DFT results

At the r2SCAN meta-GGA level, RuGa$_2$ (P6$_2$22, #180) (NM calculation) shows an average volume per atom of 14.0 Å³/atom.